Q: What does MACE-MPA-0 (machine-learned potential) give for MgCdTeSe [Cc]?
A: The transverse speed of sound in a polycrystal is 1.765 km/s and the elastic Debye temperature is 186.0 K.

Q: What does r²SCAN+SOC give for LaPrAg2O5 [Cm]?
A: The calculated band gap is 0.00 eV.

Task: estimate the r2SCAN result for In incorporated on the Hg sublattice (site 1 of 3) in Hg5Zn2Te7 [F222] (1 in 10).
Answer: lattice constant a 6.454 Å, lattice constant b 6.454 Å, lattice constant c 45.55 Å, mean distance from the doped site to its 4 nearest neighbours 2.855 Å and change in volume per atom 1.272 %

Q: What does PBEsol give for TaCo6Si6 [P6/mmm]?
A: The lowest optical phonon at the zone centre (negative if imaginary) is -51.34 cm⁻¹.

Q: What does r2SCAN give for a neutral W vacancy (site 1 of 2) in TaNbW2Co12 [P3m1] (48-atom cell)?
A: The mean outward shift of the defect site's first shell of neighbours is -0.056 Å and the largest shift of a host atom is 0.118 Å.

Task: estimate the PBEsol result for Sr substituting for V in VPd3 [Pm-3m] (1 in 8).
Answer: substitution energy -0.30 eV

Q: What does HSE06 give for Ti5FeN6(010) [C2/m] (8.9 Å film) (remark: not the ground state)?
A: The density of states within about 0.2 eV of the Fermi level is 0.177 states/eV per atom, the spin polarisation near the Fermi level is -5.85 % and the largest spin moment on one atom is 3.533 μB.

Task: estimate the PET-OMat-S (machine-learned potential) result for Ru3Co2Al5 [P2/m].
Answer: volume 12.9 Å³/atom

Q: What does HSEsol give for Pb3ZnSTe3(010) [Amm2] (11.8 Å film)?
A: The calculated band gap is 1.58 eV.

Task: estimate the LDA result for the (100) surface of Y2Pd2Au [P4/mbm] (3.7 Å film).
Answer: calculated band gap 0.00 eV

Q: What does MACE-MPA-0 (machine-learned potential) give for Mg8Ag6Sn(0001) [R-3] (11.2 Å film)?
A: The surface energy is 0.67 J/m2.

Task: estimate the r2SCAN result for the (10-10) surface of Y2Pt4InGa [P-3m1] (3.8 Å film).
Answer: mean distance to the nearest neighbour 2.643 Å, distance between the film's outermost nuclei 2.328 Å and shortest distance between two atoms 2.624 Å